Computed values

a free film of α-PbO2-type (Pbcn) TiO2, with water at a chemical potential of -1.5 eV from a free molecule's energy at 0 K, from bulk and surface energies alone | one-shot HSE06 on r2SCAN+rVV10 orbitals and geometries (remark: the same calculation in r2SCAN+rVV10 missed its lab check; probably wrong, as the bulk phases come out in the wrong order) | thickness above which it is more stable than the rutile (P42/mnm) phase (at that phase's density): 23 nm